Calculated properties

clean W(100), one impact of a neutral 25 eV He atom, incident along the normal, on a line that passes 0.53 Å from W at the top and 1.73 Å from W 1.5 Å below the top, slab at 0 K, at the moment of the greatest force on the projectile by r2SCAN molecular dynamics (remark: one trajectory, not a mean) -> force on the projectile 87.8 eV/Å, distance from the projectile to the nearest W atom 1.04 Å, depth of the projectile (below the host's highest atom, negative above it) -0.84 Å, kinetic energy of the projectile 5.86 eV
rearranged form of amorphous SiO2 with F, one impact of a neutral 15 eV Ar atom, incident along the normal, aimed at a point 0.1 Å from the middle of the widest gap between the top atoms, on a line that passes 1.84 Å from F 0.5 Å below the top and 1.56 Å from O 1.2 Å below the top, slab at 0 K, at the moment of the greatest force on the projectile by r2SCAN molecular dynamics (remark: one trajectory, not a mean; a learned potential made the glass) -> force on the projectile 12.0 eV/Å, distance from the projectile to the nearest O atom 1.92 Å, depth of the projectile (below the host's highest atom, negative above it) 2.36 Å